Ba₃Sb₂ (Pnma) | DD-r2SCANH with spin-orbit coupling | computed band gap Eg: 1.22 eV
Ge₃As₂Se₆ (R3̄m) | G0W0@HSE06 with spin-orbit coupling | E_inv (G0W0, negative for inverted bands): 0.68 eV | classification margin from one-shot GW: 0.68 eV | persistent inversion energy in the single-shot GW approximation: 0.68 eV
beta-LiPb (Pm-3m) | DFT-r2SCAN | E_form: -0.32 eV atom⁻¹; vs experimental value: formation enthalpy = -0.317 eV/atom (β-brass type, 298 K)
Cr7N (P-1) | DFT-r2SCAN | E_form: -0.08 eV atom⁻¹
In₄C₃ (I4̄3d) | DFT-r2SCAN | volumetric mass density: 6.12 g/cc | cohesive energy of the solid: 3.69 eV atom⁻¹
GaGe2Bi (R3m) | DFT-r2SCAN | total magnetic moment per atom: 0.00 μB/atom
Cu3SiO5 (Cmc21) | DFT-r2SCAN | computed band gap Eg: 0.82 eV
K₄TlAgS₄ (I222) | DFT-HSE06 | computed smallest valence-to-conduction band separation at the same k-point: 2.36 eV | computed fundamental gap including spin–orbit effects: 2.36 eV
Fe13Si2 (P-1), (1-10) surface | DFT-r2SCAN | γ_surf: 2.53 J/m2
CaAu3BiF2 (P21/m) | the learned potential PET-MAD, at its own relaxed structure and not DFT's | equilibrium volume predicted by a machine-learned interatomic potential: 19.16 Å3/atom | ML-potential energy of formation for structures optimised with the same potential: -1.776 eV atom⁻¹ | MLIP energy above competing phases (MLIP-relaxed structures): 50 meV/atom
PdCu₄ (P4₂/m) | DFT-r2SCAN | rigidity modulus: 52 GPa | Young's modulus (Y): 142 GPa
CuMgV₂O₆ (Pca2₁) | r2SCAN+U | E_form: -2.26 eV atom⁻¹